r2SCAN+rVV10, from the optical spectrum gives InSbS2 (R-3m) a plasma frequency of the conduction electrons of 4.39 eV.

r²SCAN predicts that BaNi8P4 (I4/m) has a modulus of elasticity in shear of 68 GPa and a Young's modulus of elasticity of 177 GPa.

a fit to the RPA's screening (on r2SCAN's bands) gives ordered Mg0.6Hg0.4Se (I-4m2) a reciprocal screening length of 1.14 Å⁻¹.

PBEsol, with independent particles gives Pd4Cu (I4/mmm) (gap: HSE06, wavelength: 365, period: 100, width: 30, height: 150) a Re(ñ) of the film at 365 nm of 1.44 and a film extinction coefficient at 365 nm of 2.85.

r²SCAN predicts that TiIr3Al2 (P-3m1) has a flat-surface solar absorptance of 52 %, a visible light transmittance of a film 10 nm thick of 28 %, a plasmonic quality factor −ε_1/ε_2 at 633 nm of 0.00, a power reflection coefficient at 633 nm of 44 % and an a* − b* of 2.9.

r2SCAN with the gap of HSE06, with independent particles predicts that Sr2PrSbO6 (Fm-3m) has a film extinction coefficient at 193 nm of 0.15 and a Re(ñ) of the film at 193 nm of 2.57.

a thermal average over PBEsol's bands (fitted to HSE06's, with spin-orbit coupling) gives chalcopyrite-type zinc germanium diphosphide an n-type conductivity effective mass of 0.38 m_e.

r2SCAN's bands fitted to HSE06's (with spin-orbit coupling) gives La3CuGeSe7 (P63) an E_g used (HSE06+SOC) of 2.02 eV.

r²SCAN gives ordered LiTa0.25Nb0.75O3 (R3) a volume per atom of 10.6 Å3/atom.

r2SCANh predicts that MnIn2F6 (Imma) has a maximum atomic magnetic moment μ_max of 4.21 μ_B, a net magnetization of 0.00 T and an energy gain of the FM state over the most stable alternative spin configuration of -8 meV per magnetic atom.

r²SCAN gives ScHfN2 (P63/mmc) a spin polarization P of the electric current (P < 0 for minority spin) of -1 %, a minimum directional plasma frequency of 3.83 eV, a highest Drude plasma frequency along any direction of 4.86 eV, an electron mean free path–resistivity product λρ_0 of 14.2 10⁻¹⁶ Ω m², a resistivity–mean free path product along the most favorable axis of 10.4 10⁻¹⁶ Ω m² and a ρ_0λ along the worst transport axis of 17.4 10⁻¹⁶ Ω m².

r2SCAN+rVV10, from the optical spectrum gives ScTiB4 (P6/mmm) a plasma frequency of the conduction electrons of 5.34 eV.